DFT results

LDA predicts that BiGe2SbTe5 (space group P3m1, trigonal) has a hole mass (harmonic mean over directions) of 0.061 m_e.

MACE-MPA-0 (machine-learned potential) predicts that Co2LiO3 (space group C2/c, monoclinic) has a volume of 9 Å³ per atom.

SevenNet-l3i5 (machine-learned potential) predicts that WCo3Si4 (space group R3) has an elastic constant C44 of 65.29 GPa.

PBEsol gives Mg2Cd (space group Fm-3m) a volume of 25 Å³ per atom.

PBEsol predicts that Li3RuC4 (space group Immm) has a density of states within about 0.2 eV of the Fermi level of 0.290 states/eV per atom.

PET-OMAD-S (machine-learned potential) predicts that CNbTa (space group P3m1, trigonal) has a volume of 14 Å³ per atom.

PBEsol gives N2NbZr (space group P-6m2, hexagonal) a volume of 11 Å³ per atom.

r2SCAN predicts that B3Ga4Sb7 (space group R3m, rhombohedral) has a volume of 24 Å³ per atom.

PBE predicts that MgO4SnZn2 (space group C2/m, monoclinic) (P = 8 GPa) has a volume of 11 Å³ per atom.

PBE gives AlGa2N3 (space group Cm, monoclinic) a lattice constant a of 11.73 Å, a lattice constant b of 3.188 Å, a lattice constant c of 7.565 Å, a density of 5.069 g/cm³, a mean distance to the nearest neighbour of 1.929 Å and a β of the conventional cell of 105.1 °.

r2SCAN+D3(BJ) gives AlBGaN3 (space group Cm, monoclinic) (P = 8 GPa) (remark: doubtful) a hole mass (harmonic mean over directions) of 0.866 m_e.

PBE+D3(BJ) gives a sheet of BiSbSeTe2 (remark: doubtful) an electron affinity of 4.5 eV.